## cubic KTO (Pm-3m), cubic perovskite structure, in tension along [110], other stresses relaxed
HSE06 on r²SCAN geometries results
remark: the same calculation in r2SCAN missed its lab check; in r2SCAN an instability sets in before the peak
estimated ideal tensile strength σ_ideal at the r2SCAN peak-stress strain: 66.5 GPa

## Ti5Si3 (P63/mcm), Mn5Si3-type structure, in tension along [10-10], other stresses relaxed
RPBE results
remark: the same calculation in r2SCAN missed its lab check; in r2SCAN an instability sets in before the peak
ideal tensile strength (first maximum of the true stress): 27.5 GPa

## cubic boron arsenide (F-43m), in tension along [221], other stresses relaxed
HSE06 on r²SCAN geometries results
remark: the same calculation in r2SCAN missed its lab check
estimated ideal tensile strength σ_ideal at the r2SCAN peak-stress strain: 31.4 GPa

## Σ43 (335)[1-10] symmetric tilt grain boundary in fcc Cu, pulled along its normal at 0 K with the lateral lattice held, 44-site bicrystal 2.5 Å across at its narrowest with boundaries 12 Å apart, 450 eV cutoff
PBEsol results
remark: not checked against measurements; the cell's two boundaries interact; usually a few % past an instability
ideal strength in tension, taken as the highest normal stress: 19.3 GPa

## cubic trinickel aluminide (Pm-3m), L12 structure, in tension along [111], other stresses relaxed
PBEsol results
remark: this method missed its lab check; in PBEsol an instability sets in before the peak
ideal tensile strength (first maximum of the true stress): 36.8 GPa
ideal strength to Young's modulus ratio: 0.105

## titanium mononitride (Fm-3m), ordered alloy with manganese at a site fraction x = 1/8 on the titanium sublattice, neutral Ti7MnN8 cell of symmetry Fm-3m, in tension along [100], other stresses relaxed
RPBE results
remark: not checked against measurements; earlier instabilities weren't tested; the pure host has one before its peak
ideal tensile strength (first maximum of the true stress): 23.7 GPa
engineering strain corresponding to the ideal tensile strength: 15 %
relative change in ideal tensile strength (ITS) compared with the undoped material: -16.5 %

## CdS (F-43m), in tension along [110], other stresses relaxed
HSE06 on r²SCAN geometries results
remark: the same calculation in r2SCAN missed its lab check
estimated ideal tensile strength σ_ideal at the r2SCAN peak-stress strain: 6.90 GPa

## gallium(III) nitride (P6_3mc), ordered alloy with scandium at a site fraction x = 1/8 on the gallium sublattice, wurtzite structure, neutral Ga7ScN8 cell of symmetry P3m1, in tension along [0001], other stresses relaxed
RPBE results
remark: not checked against measurements; earlier instabilities weren't tested
ideal tensile strength (first maximum of the true stress): 23.1 GPa
engineering strain corresponding to the ideal tensile strength: 12.5 %
relative change in ideal tensile strength (ITS) compared with the undoped material: -11.6 %